Computed values

r2SCAN+U run on CaCoTeO₆ (Cc) finished: elastic constant C11 = 265 GPa, elastic constant C12 = 113 GPa, elastic constant C13 = 62.5 GPa, elastic constant C22 = 268 GPa, elastic constant C23 = 64.0 GPa, elastic constant C33 = 133 GPa
r2SCAN+rVV10 run on PbTe₃ (I4/mmm) finished: elastic constant C11 = 70.8 GPa, elastic constant C12 = 55.3 GPa, elastic constant C13 = 21.6 GPa, elastic constant C33 = 105 GPa, elastic constant C44 = 4.5 GPa, elastic constant C66 = 47.9 GPa
r2SCAN run on Mg₂RhTe (Cmcm) finished: elastic constant C11 = 128 GPa, elastic constant C12 = 39.5 GPa, elastic constant C13 = 32.7 GPa, elastic constant C22 = 120 GPa, elastic constant C23 = 41.1 GPa, elastic constant C33 = 145 GPa
r2SCAN run on TlAlO₂ (Fd3̄m) finished: elastic constant C11 = 126 GPa, elastic constant C12 = 96.8 GPa, elastic constant C44 = 68.8 GPa